Calculated properties

Cs4Cu3AgPo4 [I-42m, No. 121] by SCAN+rVV10 (remark: doubtful: it includes the strain energy of another functional's geometry) → E_mix (ref. CsAgPo and CsCuPo, both P4/nmm) 6.178 meV per atom
Cs4CuAg3Po4 [I-42m, No. 121] by DFT (PBEsol) (remark: doubtful: the cell and its end members may not have kept one structure) → E_mix (ref. CsAgPo and CsCuPo, both P4/nmm) 5.548 meV per atom